First-principles data

Crystal; Space group; Method; Remark; Result
Na2TcI8; C2/m; DFT-HSE06; -; computed min. direct gap 1.68 eV
RbK2InI4; No. 10; DFT-HSE06; -; "computed min. direct gap 3.68 eV; computed band gap with SOC 3.54 eV; computed minimum direct band gap with spin-orbit coupling 3.58 eV"
MgTi2O4; No. 1; DFT-HSE06; -; computed min. direct gap 2.27 eV
RbHTe; No. 38; DFT-HSE06; -; "computed min. direct gap 1.66 eV; computed band gap with SOC 0.92 eV; computed minimum direct band gap with spin-orbit coupling 1.45 eV"
InAlW2O8; No. 164; DFT-HSE06; -; "computed min. direct gap 4.92 eV; computed band gap with SOC 4.82 eV"
MnAmTeO6; No. 15; r²SCAN+U; -; "computed min. direct gap 0.58 eV; computed band gap with SOC 0.27 eV"
K3La2USe6; C2/m; DFT-HSE06; -; computed min. direct gap 1.40 eV
CsAgPuCl5; C2/c; r²SCAN+rVV10; -; "computed min. direct gap 1.02 eV; computed band gap with SOC 0.90 eV"
Nd2MgFeO6; No. 14; DFT-HSE06; 4f levels left out; computed min. direct gap 2.07 eV
U2O2Te; No. 139; DFT-HSE06; -; computed min. direct gap 0.69 eV
Rb2LiAsO4; No. 36; DFT-HSE06; -; "computed min. direct gap 5.71 eV; computed band gap with SOC 5.67 eV"
Ag2GaAlO4; I-4; DFT-HSE06; -; "computed min. direct gap 2.24 eV; computed band gap with SOC 1.96 eV"
Cu3B7O13I boracite; -; r²SCAN+U; -; "computed min. direct gap 1.13 eV; computed band gap with SOC 0.87 eV"
BaSr5S6; No. 12; DFT-HSE06; -; "computed min. direct gap 3.74 eV; computed band gap with SOC 3.32 eV"
Na2Sc2HfSe6; No. 12; DFT-HSE06; -; "computed min. direct gap 2.67 eV; computed band gap with SOC 1.71 eV; computed minimum direct band gap with spin-orbit coupling 2.60 eV"
MgCo4(P2O7)4; No. 1; DFT-HSE06; -; computed min. direct gap 0.58 eV
C2H6KNO4S2; No. 14; r²SCAN+rVV10; -; computed min. direct gap 6.20 eV
Rb2Na2ZrTe4; No. 21; DFT-HSE06; -; "computed min. direct gap 2.37 eV; computed band gap with SOC 2.33 eV; computed minimum direct band gap with spin-orbit coupling 2.33 eV"
BiAl2SbO8; No. 65; DFT-HSE06; -; "computed min. direct gap 2.18 eV; computed band gap with SOC 2.23 eV; computed minimum direct band gap with spin-orbit coupling 2.23 eV"
Li5PtO4; No. 2; DFT-HSE06; -; computed min. direct gap 1.51 eV
KAm2NbO6; No. 12; DFT-HSE06; -; computed min. direct gap 3.01 eV
Pb2TiGeO6; No. 99; DFT-HSE06; -; "computed min. direct gap 3.10 eV; computed band gap with SOC 2.94 eV; computed minimum direct band gap with spin-orbit coupling 2.94 eV"
TlAlP2S7; No. 5; DFT-r2SCAN; -; "computed min. direct gap 2.72 eV; computed band gap with SOC 2.47 eV"
CsRbNaBi; P-3m1; DFT-HSE06; -; "computed min. direct gap 0.50 eV; computed band gap with SOC 0.00 eV"
Pb2MgO2Cl2; C2/m; DFT-HSE06; -; "computed min. direct gap 3.74 eV; computed band gap with SOC 3.49 eV; computed minimum direct band gap with spin-orbit coupling 3.58 eV"
Al3CrO6; No. 7; GW (G0W0 from r²SCAN); -; "computed min. direct gap 5.06 eV; computed band gap with SOC 5.03 eV; Z_VBM 0.74; QP weight at the CBM 0.75"
GdYO2Cl2; P4mm; DFT-HSE06; -; computed min. direct gap 6.32 eV
MoO3Cl; No. 1; DFT-HSE06; -; "computed min. direct gap 2.08 eV; computed band gap with SOC 1.83 eV"
Cs3Sc2As3; No. 11; DFT-HSE06; -; "computed min. direct gap 1.15 eV; computed band gap with SOC 1.13 eV"
Pb2PdO6; No. 58; DFT-HSE06; -; "computed min. direct gap 1.96 eV; computed band gap with SOC 1.67 eV; computed minimum direct band gap with spin-orbit coupling 1.98 eV"
C5H8O3; C2/c; DFT-HSE06; -; "computed min. direct gap 7.98 eV; computed band gap with SOC 7.98 eV"
NaNbO(SeO3)2; Cmc21; r²SCAN+rVV10; -; computed min. direct gap 3.19 eV